Calculated properties

According to r2SCAN shifted to the HSE06 gap, trigonal Pm6ZnSi2S14 (P3) (remark: 4f levels left out) has a direct absorption onset at α = 1 μm⁻¹ of 3.22 eV, a calculated optical absorption onset relative to E_g of 0.43 eV, a direct absorption onset at α = 10 μm⁻¹ of 3.53 eV, a direct absorption coefficient at 589 nm of 0.00 per μm and an ideal solar cell efficiency η (thickness L = 0.5 μm, direct absorption) of 3.6 %.
According to r2SCAN+rVV10 shifted to the HSE06 gap, monoclinic C14H9BrN2O2 (P2_1) has a direct absorption onset at α = 1 μm⁻¹ of 3.87 eV, a calculated optical absorption onset relative to E_g of 0.04 eV, a direct absorption onset at α = 10 μm⁻¹ of 3.88 eV, a direct absorption coefficient at 589 nm of 0.00 per μm and an ideal solar cell efficiency η (thickness L = 0.5 μm, direct absorption) of 0.1 %.
According to r2SCAN+rVV10 shifted to the HSE06 gap, orthorhombic CsNa2CuCl4 (Cmcm) has a direct absorption onset at α = 1 μm⁻¹ of 4.46 eV, a calculated optical absorption onset relative to E_g of 0.16 eV, a direct absorption onset at α = 10 μm⁻¹ of 6.50 eV, a direct absorption coefficient at 589 nm of 0.00 per μm and an ideal solar cell efficiency η (thickness L = 0.5 μm, direct absorption) of 0.0 %.
According to r2SCAN shifted to the HSE06 gap, monoclinic Rb2PuO2F4 (C2/m) has a direct absorption onset at α = 1 μm⁻¹ of 5.73 eV, a calculated optical absorption onset relative to E_g of 1.78 eV, a direct absorption onset at α = 10 μm⁻¹ of 6.22 eV, a direct absorption coefficient at 589 nm of 0.00 per μm and an ideal solar cell efficiency η (thickness L = 0.5 μm, direct absorption) of 0.0 %.
According to r2SCAN shifted to the HSE06 gap, TmAcNpO6 (P-31c) (remark: 4f levels left out) has a direct absorption onset at α = 1 μm⁻¹ of 3.97 eV, a calculated optical absorption onset relative to E_g of 0.04 eV, a direct absorption onset at α = 10 μm⁻¹ of 4.91 eV, a direct absorption coefficient at 589 nm of 0.00 per μm and an ideal solar cell efficiency η (thickness L = 0.5 μm, direct absorption) of 0.0 %.
At the r2SCAN shifted to the HSE06 gap level, orthorhombic Y2HfO5 (Pnma) shows a direct absorption onset at α = 1 μm⁻¹ of 5.78 eV, a calculated optical absorption onset relative to E_g of 0.25 eV, a direct absorption onset at α = 10 μm⁻¹ of 6.53 eV, a direct absorption coefficient at 589 nm of 0.00 per μm and an ideal solar cell efficiency η (thickness L = 0.5 μm, direct absorption) of 0.0 %.
At the r2SCAN shifted to the HSE06 gap level, trigonal Tl3SrCd2F9 (P-3m1) shows a direct absorption onset at α = 1 μm⁻¹ of 5.43 eV, a calculated optical absorption onset relative to E_g of 0.06 eV, a direct absorption onset at α = 10 μm⁻¹ of 5.59 eV, a direct absorption coefficient at 589 nm of 0.00 per μm and an ideal solar cell efficiency η (thickness L = 0.5 μm, direct absorption) of 0.0 %.
According to r2SCAN+rVV10 shifted to the HSE06 gap, Cs2PdBr3F (Amm2) has a direct absorption onset at α = 1 μm⁻¹ of 3.46 eV, a calculated optical absorption onset relative to E_g of 0.65 eV, a direct absorption onset at α = 10 μm⁻¹ of 3.97 eV, a direct absorption coefficient at 589 nm of 0.00 per μm and an ideal solar cell efficiency η (thickness L = 0.5 μm, direct absorption) of 1.6 %.
According to r2SCAN shifted to the HSE06 gap, triclinic ordered SrZr0.75Ti0.25O3 (P-1) has a direct absorption onset at α = 1 μm⁻¹ of 4.54 eV, a calculated optical absorption onset relative to E_g of 0.30 eV, a direct absorption onset at α = 10 μm⁻¹ of 4.97 eV, a direct absorption coefficient at 589 nm of 0.00 per μm and an ideal solar cell efficiency η (thickness L = 0.5 μm, direct absorption) of 0.0 %.
According to r2SCAN+rVV10 shifted to the HSE06 gap, orthorhombic RbAgMgSe2 (Cmme) has a direct absorption onset at α = 1 μm⁻¹ of 3.24 eV, a calculated optical absorption onset relative to E_g of 0.41 eV, a direct absorption onset at α = 10 μm⁻¹ of 3.82 eV, a direct absorption coefficient at 589 nm of 0.00 per μm and an ideal solar cell efficiency η (thickness L = 0.5 μm, direct absorption) of 2.5 %.
At the r2SCAN+U shifted to the HSE06 gap level, rhombohedral InCr2VO6 (R3) shows a direct absorption onset at α = 1 μm⁻¹ of 3.26 eV, a calculated optical absorption onset relative to E_g of 0.04 eV, a direct absorption onset at α = 10 μm⁻¹ of 3.84 eV, a direct absorption coefficient at 589 nm of 0.00 per μm and an ideal solar cell efficiency η (thickness L = 0.5 μm, direct absorption) of 1.5 %.
At the r2SCAN shifted to the HSE06 gap level, tetragonal Ho4Si2O7S3 (I4_1/amd) (remark: 4f levels left out) shows a direct absorption onset at α = 1 μm⁻¹ of 3.97 eV, a calculated optical absorption onset relative to E_g of 0.35 eV, a direct absorption onset at α = 10 μm⁻¹ of 4.47 eV, a direct absorption coefficient at 589 nm of 0.00 per μm and an ideal solar cell efficiency η (thickness L = 0.5 μm, direct absorption) of 0.1 %.